Calculations on Cs₂Sb₃ (Fmmm) with HSEsol yield a calculated band gap of 0.56 eV.
Calculations on K₂Ag₄Se₃ (C2/m) (start: r²SCAN) with GW (G0W0@r2SCAN) yield a calculated band gap of 0.75 eV.
With HSE06, we obtain for Ca(BH4)2 (I-42d) a calculated band gap of 7.56 eV.
Calculations on LiBa₄Sb₃O₁₂ (Im3̄m) with HSE06 yield a calculated band gap of 3.51 eV.
Calculations on Cs₃Tl₂Cl₅ (Cmmm) with HSE06 yield a calculated band gap of 4.18 eV.
Calculations on spinel cadmium indate with PBE yield a calculated band gap of 0.92 eV.
Calculations on Na₂CaAs (P4/nmm) with r2SCAN+rVV10 yield a calculated band gap of 0.00 eV.
With HSE06, we obtain for CeBr₂Cl₂ (P2/c) a calculated band gap of 2.18 eV.